With r²SCAN, we obtain for Sr4Hf3SnO12 [P-1] a mean on-site force constant Φ_ii of Sr of 106 N/m, a mean on-site force constant Φ_ii of Hf of 387 N/m, a mean on-site force constant Φ_ii of Sn of 431 N/m and a mean on-site force constant Φ_ii of O of 184 N/m.
Calculations on Sr4CrTaO8 [Cmmm] with r²SCAN+U yield a mean on-site force constant Φ_ii of Sr of 114 N/m, a mean on-site force constant Φ_ii of Cr of 378 N/m, a mean on-site force constant Φ_ii of Ta of 555 N/m and a mean on-site force constant Φ_ii of O of 184 N/m.
With r²SCAN+rVV10, we obtain for CuInGa4Te8 [P-42m] a mean on-site force constant Φ_ii of Cu of 68 N/m, a mean on-site force constant Φ_ii of In of 119 N/m, a mean on-site force constant Φ_ii of Ga of 118 N/m and a mean on-site force constant Φ_ii of Te of 109 N/m.
With r²SCAN, we obtain for cubic perovskite CsMgF3 a mean on-site force constant Φ_ii of Cs of 92 N/m, a mean on-site force constant Φ_ii of Mg of 118 N/m and a mean on-site force constant Φ_ii of F of 75 N/m.
Calculations on Hg2Ge2AsP3 [C2] with r²SCAN yield a mean on-site force constant Φ_ii of Hg of 76 N/m, a mean on-site force constant Φ_ii of Ge of 188 N/m, a mean on-site force constant Φ_ii of As of 161 N/m and a mean on-site force constant Φ_ii of P of 167 N/m.
With r²SCAN+U, we obtain for FeScIn2O6 [R3, #146] a mean on-site force constant Φ_ii of Fe of 230 N/m, a mean on-site force constant Φ_ii of Sc of 248 N/m, a mean on-site force constant Φ_ii of In of 259 N/m and a mean on-site force constant Φ_ii of O of 186 N/m.
Calculations on Y2FeO5 [Pnma] with r²SCAN+U yield a mean on-site force constant Φ_ii of Y of 196 N/m, a mean on-site force constant Φ_ii of Fe of 383 N/m and a mean on-site force constant Φ_ii of O of 172 N/m.
Calculations on La3(BO3)S3 [P-1, #2] with r²SCAN yield a mean on-site force constant Φ_ii of La of 144 N/m, a mean on-site force constant Φ_ii of B of 601 N/m, a mean on-site force constant Φ_ii of O of 287 N/m and a mean on-site force constant Φ_ii of S of 92 N/m.
With r²SCAN, we obtain for pyrite-type CoSe2 a mean on-site force constant Φ_ii of Co of 139 N/m and a mean on-site force constant Φ_ii of Se of 143 N/m.
Calculations on Ba2CuHgO4 [P4/mmm, #123] with r²SCAN yield a mean on-site force constant Φ_ii of Ba of 108 N/m, a mean on-site force constant Φ_ii of Cu of 218 N/m, a mean on-site force constant Φ_ii of Hg of 241 N/m and a mean on-site force constant Φ_ii of O of 133 N/m.
Calculations on Sr2Cu2TeO6Br2 [P21/c, #14] with r²SCAN yield a mean on-site force constant Φ_ii of Sr of 78 N/m, a mean on-site force constant Φ_ii of Cu of 214 N/m, a mean on-site force constant Φ_ii of Te of 697 N/m, a mean on-site force constant Φ_ii of Br of 43 N/m and a mean on-site force constant Φ_ii of O of 215 N/m.
With r²SCAN, we obtain for Mg2TiSiN4 [Pmn21, #31] a mean on-site force constant Φ_ii of Mg of 181 N/m, a mean on-site force constant Φ_ii of Ti of 441 N/m, a mean on-site force constant Φ_ii of Si of 479 N/m and a mean on-site force constant Φ_ii of N of 304 N/m.
Calculations on Ca2CoTeO6 [P21/c] with r²SCAN+U yield a mean on-site force constant Φ_ii of Ca of 129 N/m, a mean on-site force constant Φ_ii of Co of 157 N/m, a mean on-site force constant Φ_ii of Te of 752 N/m and a mean on-site force constant Φ_ii of O of 203 N/m.
Calculations on LiCu2SbS4 [I-42m, #121] with r²SCAN yield a mean on-site force constant Φ_ii of Li of 47 N/m, a mean on-site force constant Φ_ii of Cu of 60 N/m, a mean on-site force constant Φ_ii of Sb of 239 N/m and a mean on-site force constant Φ_ii of S of 126 N/m.
With r²SCAN, we obtain for η-Ti4Ni2O a mean on-site force constant Φ_ii of Ti of 169 N/m, a mean on-site force constant Φ_ii of Ni of 119 N/m and a mean on-site force constant Φ_ii of O of 190 N/m.
Calculations on CaAl2S4 [Cccm] with r²SCAN yield a mean on-site force constant Φ_ii of Ca of 48 N/m, a mean on-site force constant Φ_ii of Al of 214 N/m and a mean on-site force constant Φ_ii of S of 148 N/m.
With r²SCAN, we obtain for Sr2Mg2P3 [C2/m, #12] a mean on-site force constant Φ_ii of Sr of 73 N/m, a mean on-site force constant Φ_ii of Mg of 98 N/m and a mean on-site force constant Φ_ii of P of 110 N/m.
With r²SCAN, we obtain for Ba2Ag2SeSF2 [P4mm, #99] a mean on-site force constant Φ_ii of Ag of 34 N/m, a mean on-site force constant Φ_ii of Ba of 93 N/m, a mean on-site force constant Φ_ii of Se of 78 N/m, a mean on-site force constant Φ_ii of S of 68 N/m and a mean on-site force constant Φ_ii of F of 60 N/m.
Calculations on Tl3Ca2USe6 [C2/m, #12] with r²SCAN+rVV10 yield a mean on-site force constant Φ_ii of Tl of 26 N/m, a mean on-site force constant Φ_ii of Ca of 77 N/m, a mean on-site force constant Φ_ii of U of 230 N/m and a mean on-site force constant Φ_ii of Se of 78 N/m.
Calculations on Cs2NaYSb2 [Ibam] with r²SCAN+rVV10 yield a mean on-site force constant Φ_ii of Cs of 20 N/m, a mean on-site force constant Φ_ii of Na of 28 N/m, a mean on-site force constant Φ_ii of Y of 115 N/m and a mean on-site force constant Φ_ii of Sb of 70 N/m.
With r²SCAN+U, we obtain for Ni2CoTeO6 [R3] a mean on-site force constant Φ_ii of Ni of 208 N/m, a mean on-site force constant Φ_ii of Co of 160 N/m, a mean on-site force constant Φ_ii of Te of 693 N/m and a mean on-site force constant Φ_ii of O of 225 N/m.
Calculations on Rb2KTl3Cl6 [C2/m] with r²SCAN+rVV10 yield a mean on-site force constant Φ_ii of Rb of 37 N/m, a mean on-site force constant Φ_ii of K of 33 N/m, a mean on-site force constant Φ_ii of Tl of 26 N/m and a mean on-site force constant Φ_ii of Cl of 29 N/m.
Calculations on LiAgGa2Te4 [I-4, #82] with r²SCAN+rVV10 yield a mean on-site force constant Φ_ii of Li of 42 N/m, a mean on-site force constant Φ_ii of Ag of 52 N/m, a mean on-site force constant Φ_ii of Ga of 127 N/m and a mean on-site force constant Φ_ii of Te of 113 N/m.
With r²SCAN, we obtain for CaCu5-type LaCu5 a mean on-site force constant Φ_ii of La of 90 N/m and a mean on-site force constant Φ_ii of Cu of 88 N/m.